## orthorhombic Np(001) slab, film thickness 3.5 Å
DFT-r2SCAN results
mean distance to the nearest neighbour: 2.366 Å
distance between the film's outermost nuclei: 2.963 Å
shortest distance between two atoms: 2.326 Å

## NbSeSI2 (P-1), sheet, 2-layer slab
HSE06+D3 results
mean distance to the nearest neighbour: 2.528 Å
height between the outermost atoms: 11.51 Å
mean spacing of the layers: 7.168 Å

## Ru5Rh(10-10) slab (R32), film thickness 8.1 Å
DFT-r2SCAN results
mean distance to the nearest neighbour: 2.567 Å
distance between the film's outermost nuclei: 6.679 Å
shortest distance between two atoms: 2.545 Å

## ScTa2Ga4(101) slab (I4/mmm), film thickness 4.2 Å
DFT-r2SCAN results
mean distance to the nearest neighbour: 2.646 Å
distance between the film's outermost nuclei: 2.432 Å
shortest distance between two atoms: 2.530 Å

## Au2SnSb (R-3m), (11-20) surface, 8.1 Å film
DFT-r2SCAN results
mean distance to the nearest neighbour: 2.770 Å
distance between the film's outermost nuclei: 6.116 Å
shortest distance between two atoms: 2.730 Å

## IrCoCuAl, (110) film, ~8 Å thick, outermost Al replaced by Ga
DFT-PBEsol results
mean distance to the nearest neighbour: 2.501 Å
height between the outermost atoms: 6.668 Å
distance from a replaced site to the nearest atom of the rest of the film: 2.538 Å

## SrAu2Ag2(100) slab (I4/mmm), film thickness 4.1 Å
DFT-PBEsol results
mean distance to the nearest neighbour: 2.774 Å
distance between the film's outermost nuclei: 2.191 Å
shortest distance between two atoms: 2.678 Å

## Fe5Al2(0001) slab (R-3m), film thickness 11.6 Å
DFT-PBEsol results
mean distance to the nearest neighbour: 2.358 Å
distance between the film's outermost nuclei: 10.26 Å
shortest distance between two atoms: 2.291 Å